First-principles data

Calculations on F on N's site with added H near the interface of Si3N4 on the polar faces of GaN (Ga-face GaN(0001)/Si3N4, interface no. 1, 1.2 Å on the GaN side) with HSE (remark: one site in one model; shallow levels aren't counted; its depth differs with its charge) yield a thermodynamically stable charge state for E_F at the GaN valence band maximum of 3 e and a q(E_F = E_CBM), GaN of 1 e.